First-principles data

Calculations on SnGeSc2S5 [No. 160] with r2SCAN+rVV10 yield a Hill-averaged shear modulus G_H of 17.07 GPa, a Hill Young's modulus E_H of 42.77 GPa, an elastic tensor component C11 of 97.64 GPa, an elastic tensor component C12 of 28.15 GPa and an elastic tensor component C13 of 13.96 GPa.
With MACE-MPA-0 (machine-learned potential), we obtain for Al4TiSnO10 [No. 38] a Hill-averaged shear modulus G_H of 84.19 GPa, a Hill Young's modulus E_H of 217.7 GPa, a Poisson's ratio (Hill) of 0.293, a longitudinal sound velocity v_l (polycrystalline) of 8.337 km/s, a shear sound speed (polycrystalline) of 4.512 km/s and a Debye temperature from elastic constants of 676.0 K.
Calculations on Sc3AuGa3Si2 [No. 189] with PET-OMat-S (machine-learned potential) yield a Hill-averaged shear modulus G_H of 22.85 GPa, a Hill Young's modulus E_H of 63.16 GPa, an elastic tensor component C11 of 106.6 GPa, an elastic tensor component C12 of 89.15 GPa, an elastic tensor component C13 of 64.79 GPa and an elastic tensor component C33 of 157.6 GPa.
With HISS, we obtain for SnSi2Ge2O9 [C2] a Hill-averaged shear modulus G_H of 52.87 GPa, a Hill Young's modulus E_H of 137.5 GPa, a maximum zone-centre vibrational frequency of the computational cell of 1125 cm⁻¹, a mixing enthalpy with respect to C2 SnGe4O9 and C2 SnSi4O9 of -14.67 meV atom⁻¹, a Poisson's ratio (Hill) of 0.300 and a longitudinal sound velocity v_l (polycrystalline) of 6.324 km/s.
With MACE-MPA-0 (machine-learned potential), we obtain for CrIr2 [No. 12] a Hill-averaged shear modulus G_H of 181.4 GPa, a Hill Young's modulus E_H of 454.4 GPa, a maximum zone-centre vibrational frequency of the computational cell of 221.0 cm⁻¹, a Poisson's ratio (Hill) of 0.252, a longitudinal sound velocity v_l (polycrystalline) of 5.568 km/s and a shear sound speed (polycrystalline) of 3.205 km/s.
Calculations on AgSnSb2 [No. 65] with PET-MAD-S 1.6 (machine-learned potential) yield a Hill-averaged shear modulus G_H of 17.12 GPa, a Hill Young's modulus E_H of 47.05 GPa, a Poisson's ratio (Hill) of 0.374, a longitudinal sound velocity v_l (polycrystalline) of 3.379 km/s, a shear sound speed (polycrystalline) of 1.516 km/s and a Debye temperature from elastic constants of 171.4 K.
With MACE-MPA-0 (machine-learned potential), we obtain for Hg3S2Se [No. 71] a Hill-averaged shear modulus G_H of 18.79 GPa, a Hill Young's modulus E_H of 51.16 GPa, a Poisson's ratio (Hill) of 0.361, a longitudinal sound velocity v_l (polycrystalline) of 3.095 km/s, a shear sound speed (polycrystalline) of 1.442 km/s and a Debye temperature from elastic constants of 170.4 K.
Calculations on Pt2ZnCu5 [I4/mmm] with PET-OMAD-S (machine-learned potential) yield a Hill-averaged shear modulus G_H of 60.90 GPa, a Hill Young's modulus E_H of 164.4 GPa, an elastic tensor component C11 of 285.2 GPa, an elastic tensor component C12 of 110.0 GPa, an elastic tensor component C13 of 155.3 GPa and an elastic tensor component C33 of 232.3 GPa.
With SevenNet-0+D3(BJ) (machine-learned potential), we obtain for RbGaSbH [P3m1] a Hill-averaged shear modulus G_H of 11.28 GPa, a Hill Young's modulus E_H of 29.70 GPa, an elastic tensor component C11 of 44.06 GPa, an elastic tensor component C12 of 19.20 GPa, an elastic tensor component C13 of 19.18 GPa and an elastic tensor component C33 of 40.35 GPa.
Calculations on MgHg2ZnTe4 [P-4m2] with DFT-LDA yield a Hill-averaged shear modulus G_H of 15.73 GPa, a Hill Young's modulus E_H of 42.40 GPa, an elastic tensor component C11 of 73.25 GPa, an elastic tensor component C12 of 27.01 GPa and an elastic tensor component C13 of 39.78 GPa.
With PET-OMat-S (machine-learned potential), we obtain for Nb2W2TiC5 [No. 156] a Hill-averaged shear modulus G_H of 129.2 GPa, a Hill Young's modulus E_H of 337.9 GPa, an elastic tensor component C11 of 502.7 GPa, an elastic tensor component C12 of 174.1 GPa, an elastic tensor component C13 of 151.9 GPa and an elastic tensor component C33 of 686.7 GPa.
With MACE-MPA-0 (machine-learned potential), we obtain for K2O (potassium oxide) [No. 62] a Hill-averaged shear modulus G_H of 11.12 GPa, a Hill Young's modulus E_H of 29.07 GPa, a Poisson's ratio (Hill) of 0.307, a longitudinal sound velocity v_l (polycrystalline) of 4.083 km/s, a shear sound speed (polycrystalline) of 2.155 km/s and a Debye temperature from elastic constants of 256.9 K.